Calculated properties

- Ti2SnN (R3m): PET-OMat-S (machine-learned potential) wavenumber of the lowest-lying optical phonon at the Brillouin zone centre (negative if imaginary) 108.0 cm^-1